Simulation summary

crystal	case	method	remark	C_Q(¹⁷O) [MHz]
InGaZnO4 (amorphous, low density, 5.24 g/cm³)	O atom (bonded to 1 In, 1 Ga and 1 Zn; 3.70 Å from the defect) at interstitial H (charge +1; as a hydroxyl; nearest metals Zn at 2.5 Å, In at 2.7 Å, Ga at 3.2 Å, Ga at 3.4 Å and Zn at 3.5 Å)	LAK on r2SCAN geometries	such values missed their lab check; a learned potential made the glass	4.63